Computed values

WC gives Cu-site Hf (HfCu) in roquesite (CuInS₂) (1 in 8) (remark: doubtful: it includes the strain energy of another functional's geometry) a ΔE_sub of 0.66 eV.
r2SCAN+rVV10+SOC predicts that a (010)-oriented eta-AuSn₄ surface in Ccce (17.6 Å film) has a workfunction of 4.21 eV.
r2SCAN gives Se-site Te (TeSe) (site 1 of 4) in monoclinic TiZr₂TaSe₈ in C2/m (1 in 16) a density of electronic states g(E) within roughly 0.4 eV on either side of the Fermi level of 0.356 states/eV per atom.
optB88-vdW gives a (112̄0)-oriented rhombohedral Ba₂IrNiZn₆ surface in R3̄m (13.2 Å film) a density of electronic states g(E) within roughly 0.2 eV on either side of the Fermi level of 0.407 states/eV per atom.
OFR2 predicts that In substituting for Ta in D022 TaAl3 in I4/mmm (1 in 9) has a density of electronic states g(E) within roughly 0.4 eV on either side of the Fermi level of 0.263 states/eV per atom.
rVV10 predicts that a free-standing 2D crystal of orthorhombic TaGeTe₄ in Cmc2₁ (1 layer) has a formation enthalpy of -0.03 eV/atom.
PET-OMAD-S (machine-learned potential) gives monoclinic Ta₂Pd₄Ag₂Hg in Cm an atomic volume of 15.9 Å³ per atom.
PBEsol predicts that a (100)-oriented tetragonal Al₃AsSb₂ surface in I4̄m2 (6.4 Å film) has a surface energy γ of 0.70 J/m2.
optB86b-vdW gives a neutral Sc-on-Sb antisite (ScSb) (site 3 of 3) in triclinic ScSb₃Se₆ in P1 (30-atom cell, from the pure elements) (remark: doubtful: it includes the strain energy of another functional's geometry) a ΔEf of -3.49 eV.
BEEF-vdW gives a (101̄1)-oriented rhombohedral Sc₄Pt₂Ag surface in R3̄m (7.9 Å film) (remark: doubtful: it includes the strain energy of another functional's geometry) a surface energy γ of 1.34 J/m2.
r2SCAN predicts that a neutral Mo-on-W antisite (MoW) (site 2 of 3) in orthorhombic W₇Mo₅ in Cmmm (24-atom cell) has a mean outward relaxation of the nearest neighbours around the defect of -0.002 angstrom and a maximum change in position of a host atom of 0.003 angstrom.
PBEsol gives a slab cut parallel to the (100) plane of LaSnO (about 10 Å thick (on the ordered crystal's own axes)) a lattice parameter a of 4.042 angstrom, a cell parameter along the b axis of 8.319 angstrom, an average distance from each atom to its closest neighbor of 2.516 angstrom and a vertical distance between the top and bottom atoms of 8.127 angstrom.
r2SCAN gives NbP2 in C2/m a lattice parameter a of 8.866 angstrom, a cell parameter along the b axis of 3.292 angstrom, a unit cell dimension c of 7.548 angstrom, a density ρ of 5.342 g/cc, an average distance from each atom to its closest neighbor of 2.458 angstrom and a lattice angle β of the conventional cell of 119.1 °. In the lab, it shows a density of 5.392 g/cm³ (X-ray).
optB88-vdW predicts that the (101) surface of Zr2Co2Cu in P4/mbm (12.2 Å film) (remark: doubtful: it includes the strain energy of another functional's geometry) has a surface energy γ of 2.07 J/m2.
PBEsol predicts that Au-site Hf (HfAu) (next to 10 Au and 2 Sn) in rhombohedral Au₅Sn in R32 (1 in 20) (remark: doubtful) has a ΔE_sub of -1.28 eV.
HSE06 gives tetragonal In₂SnS in I4̄2d a calculated electronic gap between occupied and empty levels of 0.185 eV.
rev-vdW-DF2 predicts that hexagonal Zr₆CoGa₂ in P6̄2m has a density of electronic states g(E) within roughly 0.4 eV on either side of the Fermi level of 1.111 states/eV per atom.
HSE06 predicts that a neutral vacant Pd site (VPd) in tetragonal Mg₂PdZn₅ in I4/mmm (32-atom cell, from the pure elements) (remark: doubtful: it includes the strain energy of another functional's geometry) has a ΔEf of 2.09 eV.
r2SCAN+SOC predicts that monoclinic Ti₅Nb₃C₂N₆ in Pm has a density of electronic states g(E) within roughly 0.4 eV on either side of the Fermi level of 0.384 states/eV per atom.
PBEsol gives a neutral vacant Ta site (VTa) (6-fold site) in hexagonal HfTa₃C₂ in P6₃/mmc (48-atom cell, from the pure elements) a ΔEf of 5.28 eV.
BEEF-vdW gives tetragonal Pt₂SeS in P4/mmm an atomic volume of 17.8 Å³ per atom.
vdW-DF2 predicts that a (110)-oriented L21 TiCo₂Si surface (6.0 Å film) has a workfunction of 4.63 eV.
HSE06 gives orthorhombic Al₂In₂NPAs₂ in Pmm2 (remark: doubtful: it includes the strain energy of another functional's geometry) an enthalpy of mixing ΔH_mix from the Pmm2 end members In₄NPAs₂ and Al₄NPAs₂ of 45.50 meV atom⁻¹.
LDA predicts that a (101)-oriented tetragonal Ba₃Mg₂ surface in P4/mmm (12.6 Å film) (remark: doubtful: it includes the strain energy of another functional's geometry) has a surface energy γ of 0.73 J/m2.